Computed values

* an O vacancy with added H near the interface of amorphous HfO2 on amorphous SiO2, 1.5 Å into the amorphous SiO2 from interface 1: r2SCAN (remark: one site in one model; the passivant doesn't stay bonded at the defect; its depth differs with its charge; not checked against measurements) E_b (positive if bound) vs. interstitial H 4.0 Å into amorphous SiO2, E_F at the valence band maximum of amorphous HfO2 0.21 eV
* H-decorated O vacancy near the interface of amorphous Hf0.5Zr0.5O2 on amorphous SiO2, 0.3 Å into the a-Hf0.5Zr0.5O2 from interface 1: r2SCAN (remark: one site in one model; a lower structure may be missing; not checked against measurements) binding energy versus interstitial H 4.0 Å into amorphous SiO2, positive if bound, E_F at the center of the a-Hf0.5Zr0.5O2 band gap 1.33 eV